DFT results

La2GdO3 (P-3m1) by r2SCAN → elongation of the equilibrium crystal shape 1, Wulff shape flatness 1.02, average surface energy of the equilibrium crystal shape 0.954 J/m^2, formation energy of a 5-nanometer particle -2.920 eV per atom, Wulff shape sphericity Ψ 0.93
BiSb2Te3 (P-3m1, No. 164) by r²SCAN+D4 → elongation of the equilibrium crystal shape 1, Wulff shape flatness 3.01, surface area fraction of the dominant form on the equilibrium crystal shape 59 %, average surface energy of the equilibrium crystal shape 0.25 J/m^2, formation energy of a 5-nanometer particle -0.074 eV per atom, Wulff shape sphericity Ψ 0.74
Hf12TiN7 (R-3) by r2SCAN → elongation of the equilibrium crystal shape 1, Wulff shape flatness 1, average surface energy of the equilibrium crystal shape 1.789 J/m^2, formation energy of a 5-nanometer particle -1.090 eV per atom
Sc4SiSe3 (I4/mmm, No. 139) by r²SCAN+rVV10 → elongation of the equilibrium crystal shape 1.06, Wulff shape flatness 1, average surface energy of the equilibrium crystal shape 0.81 J/m^2, formation energy of a 5-nanometer particle -1.496 eV per atom, Wulff shape sphericity Ψ 0.82
Ti3Bi (Cmcm, No. 63) by r2SCAN → elongation of the equilibrium crystal shape 1.35, Wulff shape flatness 1.1, surface area fraction of the dominant form on the equilibrium crystal shape 39.6 %, average surface energy of the equilibrium crystal shape 1.02 J/m^2, formation energy of a 5-nanometer particle 0.012 eV per atom
Y3CuO (Cmcm, No. 63) by r2SCAN → elongation of the equilibrium crystal shape 1.03, Wulff shape flatness 1.01, surface area fraction of the dominant form on the equilibrium crystal shape 21 %, average surface energy of the equilibrium crystal shape 1.149 J/m^2, formation energy of a 5-nanometer particle -1.166 eV per atom, Wulff shape sphericity Ψ 0.97
Ca2Pt2Si (C2/c, No. 15) by r²SCAN+rVV10 → elongation of the equilibrium crystal shape 1.04, Wulff shape flatness 1.08, surface area fraction of the dominant form on the equilibrium crystal shape 20 %, average surface energy of the equilibrium crystal shape 1.22 J/m^2, formation energy of a 5-nanometer particle -0.863 eV per atom, Wulff shape sphericity Ψ 0.96
Cd2Ir2O7 pyrochlore by r2SCAN → elongation of the equilibrium crystal shape 1, Wulff shape flatness 1, average surface energy of the equilibrium crystal shape 1.383 J/m^2, formation energy of a 5-nanometer particle -0.911 eV per atom